When AlTaPt2 (space group No. 123) is calculated with r²SCAN, the density of states at the Fermi energy including spin-orbit interaction is 0.57 per eV per atom and the cohesive energy with SOC is 6.17 eV/atom.